DFT results

| Formula | Space group | Functional | Density [g/cm³] | Energy above competing phases [meV/atom] |
|---|---|---|---|---|
| CoAlO3 | P21/c | r²SCAN+U | 5.23 | 27 |